First-principles data

compound; symmetry; system; method; calculated electronic band gap [eV]
tetragonal O (oxygen); I4/mmm; at 6 GPa; optB88-vdW; 0.00
monoclinic Cd1 Li2 S2 Se2 Si1; Cc; (001) in-plane biaxial strain of +1.5%, no out-of-plane cell relaxation; r²SCAN; 2.32